Simulation summary

According to HSE, a (110) film of MgIrZn (about 9 Å thick) has a WF of 4.3 eV.
According to vdW-DF2, the (111) surface of Pd6BBi2 (Fm-3m) (14.5 Å film) has a WF of 4.9 eV.
At the vdW-DF2 level, a (10-10)-oriented surface of Ga4PtRu3 (R-3m, no. 166) (d_slab = 3.7 Å) shows a WF of 4.6 eV.
At the GGA-PBEsol level, a freestanding sheet of PtCoSe4 (P2/m, no. 10) (layer count 2) shows a WF of 5.4 eV.
At the HSE level, a (110)-oriented slab of Cu2Au8Mn (thickness ≈ 8 Å, indices referred to the ordered cell) shows a WF of 4.7 eV.
According to r²SCAN, a (100)-oriented surface of AgKF5 (C2/m, no. 12) (d_slab = 8.5 Å) has a WF of 8.9 eV.
At the HSE level, a (001)-oriented surface of Mo6W3NbTa2 (Immm, no. 71) (d_slab = 6.7 Å) shows a WF of 4.8 eV.
According to r²SCAN, a (001)-oriented surface of NiRh8 (I4/mmm, no. 139) (d_slab = 7.5 Å) has a WF of 5.1 eV.
According to r²SCAN, a (010)-oriented surface of Cr2Y2C3 (C2/m, no. 12) (d_slab = 6.7 Å) has a WF of 3.5 eV.
At the MS1 level, a (100)-oriented surface of FeLaCN (P4/nmm, no. 129) (d_slab = 3.6 Å) shows a WF of 2.6 eV.
At the SOGGA level, a (101)-oriented surface of SnAu2 (I4/mmm, no. 139) (d_slab = 6.8 Å) (remark: doubtful) shows a WF of 4.4 eV.
At the LDA level, a (001)-oriented surface of Cu6PdPt5 (P2/m, no. 10) (d_slab = 6.5 Å) shows a WF of 5.8 eV.
According to SCAN+rVV10, a (100)-oriented surface of Ga3AuHf3 (C2/m, no. 12) (d_slab = 9.6 Å) has a WF of 4.3 eV.
According to HSE, a (001)-oriented surface of Pt2Co5 (C2/m, no. 12) (d_slab = 11.4 Å) has a WF of 4.4 eV.
At the r²SCAN level, a (001)-oriented surface of Cu2AgAu2Pd2 (C2/m, no. 12) (d_slab = 17.7 Å) shows a WF of 4.8 eV.
At the HSE level, a (010)-oriented surface of Au3Sb2 (Pbam, no. 55) (d_slab = 12.6 Å) shows a WF of 4.6 eV.
According to GGA-PBEsol, a (11-20)-oriented surface of U2AsN2 (P-3m1, no. 164) (d_slab = 3.8 Å) has a WF of 3.1 eV.
According to GGA-PBEsol, a (101) film of LaSc5Zn4 (about 10 Å thick (on the ordered crystal's own axes), with Zr for the outermost Sc) has a WF of 3.7 eV.
According to r²SCAN, a (110)-oriented surface of AlCuAuMn (F-43m, no. 216) (d_slab = 4.3 Å) has a WF of 4.5 eV.
At the vdW-DF3-opt2 level, a (11-20)-oriented slab of ordered Cs1.5Rb1.5Bi (thickness: approx. 10 Å) (remark: doubtful) shows a WF of 2.7 eV.
At the BLYP+D3(BJ) level, a (010)-oriented surface of AuSrBa4 (P21/m, no. 11) (d_slab = 16.7 Å) shows a WF of 0.4 eV.
At the HSE03 level, the (100) surface of ScAu3 (Pmmn) (9.6 Å film) shows a WF of 4.5 eV.
At the HSE level, a (010)-oriented slab of NbTa2Sc3C6 (film thickness ca. 14 Å, Miller–Bravais indices {11-20} in the underlying hexagonal lattice) shows a WF of 3.9 eV.
At the HSE level, a (10-11)-oriented surface of Ni7W6 (R-3m, no. 166) (d_slab = 4.0 Å) shows a WF of 4.6 eV.
According to optPBE-vdW, a (010)-oriented surface of Ga2Co (Fddd, no. 70) (d_slab = 6.5 Å) has a WF of 4.7 eV.
According to r²SCAN, a (110)-oriented surface of Fe2Sc3Mg (P4/mmm, no. 123) (d_slab = 11.0 Å) has a WF of 3.6 eV.
According to r2SCAN+rVV10, a freestanding sheet of NpO2F2 (R-3m, no. 166) (1L nanosheet) (remark: doubtful) has a WF of 7.6 eV.
According to GGA-PBEsol, a (101)-oriented surface of Fe2BaSe4 (I4/m, no. 87) (d_slab = 4.3 Å) (remark: not the ground state; doubtful) has a WF of 4.4 eV.
At the r²SCAN level, a (0001)-oriented slab of HfSi2 (thickness: approx. 11 Å) shows a WF of 3.5 eV.
According to HSE, the (10-10) surface of Ca3Pd2Ga3Ge (P-62m) (18.8 Å film) has a WF of 2.8 eV.
At the r2SCAN+SOC level, a (001)-oriented surface of Mo4V (C2/m, no. 12) (d_slab = 10.7 Å) shows a WF of 3.9 eV.
According to HSE, a (11-20)-oriented surface of InHf6N (R-3, no. 148) (d_slab = 4.2 Å) has a WF of 3.6 eV.